First-principles data

At the PET-MAD-S 1.6 (machine-learned potential) level, Ba<sub>2</sub>GaSe (No. 63) shows a bulk modulus of 31 GPa.
According to r2SCAN+rVV10, Mn<sub>2</sub>Ti<sub>3</sub>AlS<sub>8</sub> (No. 166) has a magnetic moment of 0.50 μB per atom.
According to sX-LDA, V<sub>2</sub>MoSe<sub>6</sub> (No. 187) has a calculated band gap of 0.00 eV.
According to AM05, β-Ge<sub>3</sub>N<sub>4</sub> has an electron effective mass of 0.27 electron masses.
According to CAM-B3LYP, Pb<sub>3</sub>SnSe<sub>3</sub>Te (No. 38) (remark: doubtful: the run may have ended in a false, metastable or unconverged electronic or spin state) has a calculated smallest direct gap of 0.599 eV.
According to PBEsol, Sr4As2ClBr (Cmmm) (P2/m order with 62% unlike pairs) has a volume of 30.0 Å³ per atom.
According to LDA, SbI<sub>3</sub> (No. 12) (on the lattice of RuI3) has a calculated smallest direct gap of 1.474 eV. In the lab, unstrained SbI3 (R-3) shows a band gap of 2.3 eV.
At the HSE06 level, ordered In<sub>0.5</sub>Ga<sub>0.375</sub>Al<sub>0.125</sub>As (No. 115) (-1.5% uniaxial strain along [110]) shows a lattice constant a of 4.137 Å, a lattice constant c of 23.76 Å, a density of 5.288 g/cm³, a mean distance to the nearest neighbour of 2.514 Å, a shortest distance from In to its first shell of neighbours of 2.615 Å and a longest distance from In to its first shell of neighbours of 2.617 Å.
At the GLLB-SC level, C<sub>24</sub>H<sub>22</sub>N<sub>2</sub>O<sub>4</sub> (No. 2) (at 1.5 GPa) shows a calculated smallest direct gap of 2.412 eV.
According to MS-PBEl, SrCd<sub>5</sub> (No. 216) has a formation energy of -0.16 eV per atom.
At the SevenNet-l3i5+D3(BJ) (machine-learned potential) level, C16H22Br6F2N2Pb (P-1) shows a bulk modulus of 13 GPa.
At the MVS level, FeIr<sub>2</sub>Zn (No. 123) (+3% biaxial strain in the (001) plane) shows a density of states within about 0.4 eV of the Fermi level of 0.645 states/eV per atom, a spin polarisation near the Fermi level of -4.64 % and a largest spin moment on one atom of 3.254 μB.